LaCdZn2P3 (P63mc) by DFT (PBEsol) => formation energy per atom -0.59 eV/atom
rhombohedral YBiTe3 (R-3m, No. 166), temperature: 600, bands: hse06, carriers: holes, doping: 19 by AMSET without the carriers' screening of phonons (r2SCAN's bands fitted to HSE06's, with spin-orbit coupling) => AMSET thermopower at 600 K for 10¹⁹ cm⁻³ hole doping 106 μV/K, AMSET-calculated p-type power factor maximized over carrier concentration at 600 K 5.5 μW/(cm K²), AMSET best-axis power factor S²σ at optimal hole doping at 600 K 8.1 μW/(cm K²), AMSET peak σS² along the most favorable axis divided by σS² along the least favorable axis at equal p-type doping and 600 K 19.6, maximum p-type thermoelectric figure of merit at 600 K (assumed κ_L) 0.27
cubic K2TaSbO6 (Fm-3m, No. 225) by r2SCAN meta-GGA => bulk modulus K 193 GPa
orthorhombic PbMo3Te3 (Imma, No. 74) by r2SCAN+rVV10 => net spin moment 0.00 μ_B/atom
GaAlF6 (R-3), temperature: 300, grain: 20, mass of: Ga, mass: 27.0 by Boltzmann equation in r2SCAN, with Ga's mass set to 27 => orientationally averaged lattice thermal conductivity κ_lat with boundary scattering in 20 nm grains and the mass of one element changed (r²SCAN-BTE, T = 300 K) 7.84 W m⁻¹ K⁻¹
tetragonal ZnGa2SiN4 (I-42m, No. 121), temperature: 300, grain: 20 by r2SCAN meta-GGA => κ_L,c(300 K) from DFT (r2SCAN) + phonon BTE 73.78 W m⁻¹ K⁻¹
tetragonal Fe2Co (I4/mmm, No. 139), (105) face by r2SCAN meta-GGA => vacuum work function 4.40 eV
BSO4F (R3) by G0W0@r2SCAN => calculated E_g^dir (G0W0+SOC) 11.40 eV, calculated G₀W₀+SOC gap difference E_g(direct) − E_g(fundamental) 0.09 eV
tetragonal ordered In0.5Al0.5N (P-4m2, No. 115) by r2SCAN meta-GGA => cell volume per atom 12.8 Å³/atom
TlGaGeSiO6 (I41/a) by r2SCAN meta-GGA => formation energy per atom -2.12 eV/atom
Bi4CuSnIr7Te3Se8 (R3) by r2SCAN meta-GGA => bulk modulus K 118 GPa
triclinic ErBO3 (P-1, No. 2) by HSE06 hybrid DFT (remark: 4f levels left out) => calculated minimum direct energy gap 6.98 eV